DFT results

crystal, space group, system, method, remark, calculated smallest direct gap [eV]
tetragonal ZnSc2SnN4, I-4, -, SCAN0, -, 4.748
orthorhombic TiSnS2Se2, Imm2, constrained to the ZrSnS2Se2 lattice, MS0, -, 0.380
cristobalite-type aluminum orthophosphate, I-4, -, GLLB-SC, -, 10.38
tetragonal Ga2AlAs3, I-4m2, -1% biaxial strain parallel to (001), DD-RSH-CAM, "doubtful: the k-mesh, or the interpolation on it, may be too coarse", 1.845